DFT results

[ωB97M-V/SMD//B3LYP-D4 with no outer waters] [Al(C5H7O2)(OH)(H2O)3]⁺(aq), octahedral, singlet, ligand bound by 2 carbonyl O; ligand, in any protonation state: acetylacetonate: lowest Wiberg bond order from Al to the ligand's carbonyl O = 0.41, highest Wiberg bond order from Al to the ligand's carbonyl O = 0.42, aluminum–hydroxo Wiberg bond order (WBO) = 0.58, Wiberg bond index between aluminum and the aqua ligand = 0.32